When tetragonal Ba5Sn2Bi (I4/mcm) is calculated with GGA-PBEsol, the density of states within about 0.4 eV of the Fermi level is 0.572 states/eV per atom.